First-principles data

Q: What does r2SCAN meta-GGA give for Y4IrAl in #216 (remark: metallic, and in good metals electrons carry most of the heat)?
A: The Pugh's ratio B/G is 2.22, the v_l is 4.25 km s⁻¹, the v_t is 2.26 km s⁻¹, the average acoustic velocity is 2.52 km s⁻¹, the Debye temperature T_D is 254 K and the lower limit of lattice thermal conductivity is 0.56 W/mK.

Q: What does r2SCAN meta-GGA give for Mg2NiP in #38 (remark: metallic, and in good metals electrons carry most of the heat)?
A: The Pugh's ratio B/G is 2.13, the v_l is 6.08 km s⁻¹, the v_t is 3.27 km s⁻¹, the average acoustic velocity is 3.65 km s⁻¹, the Debye temperature T_D is 430 K and the lower limit of lattice thermal conductivity is 1.1 W/mK.

Q: What does r2SCAN meta-GGA give for NbRh5Zn2 in I4/mmm (remark: metallic, and in good metals electrons carry most of the heat)?
A: The Pugh's ratio B/G is 2.06, the v_l is 5.84 km s⁻¹, the v_t is 3.17 km s⁻¹, the average acoustic velocity is 3.54 km s⁻¹, the Debye temperature T_D is 438 K and the lower limit of lattice thermal conductivity is 1.2 W/mK.

Q: What does r2SCAN meta-GGA give for Na3Gd(CO3)3 in #40?
A: The Pugh's ratio B/G is 2.10, the v_l is 5.66 km s⁻¹, the v_t is 3.05 km s⁻¹, the average acoustic velocity is 3.41 km s⁻¹, the Debye temperature T_D is 443 K and the lower limit of lattice thermal conductivity is 1.2 W/mK.

Task: estimate the r2SCAN meta-GGA result for Ca4BiPO in I4mm.
Answer: Pugh's ratio B/G 1.38, v_l 5.07 km s⁻¹, v_t 3.07 km s⁻¹, average acoustic velocity 3.40 km s⁻¹, Debye temperature T_D 349 K and lower limit of lattice thermal conductivity 0.74 W/mK

Q: What does r2SCAN meta-GGA give for Y4AgIn3 in P4/mmm (remark: metallic, and in good metals electrons carry most of the heat)?
A: The Pugh's ratio B/G is 2.06, the v_l is 4.05 km s⁻¹, the v_t is 2.20 km s⁻¹, the average acoustic velocity is 2.45 km s⁻¹, the Debye temperature T_D is 247 K and the lower limit of lattice thermal conductivity is 0.54 W/mK.

Q: What does r2SCAN meta-GGA give for Pd6PtAu in #12 (remark: metallic, and in good metals electrons carry most of the heat)?
A: The Pugh's ratio B/G is 3.51, the v_l is 4.32 km s⁻¹, the v_t is 1.96 km s⁻¹, the average acoustic velocity is 2.21 km s⁻¹, the Debye temperature T_D is 265 K and the lower limit of lattice thermal conductivity is 0.74 W/mK.

Q: What does r2SCAN meta-GGA give for La2Co3PtAs4 in #115 (remark: metallic, and in good metals electrons carry most of the heat)?
A: The Pugh's ratio B/G is 1.92, the v_l is 4.89 km s⁻¹, the v_t is 2.71 km s⁻¹, the average acoustic velocity is 3.02 km s⁻¹, the Debye temperature T_D is 347 K and the lower limit of lattice thermal conductivity is 0.85 W/mK.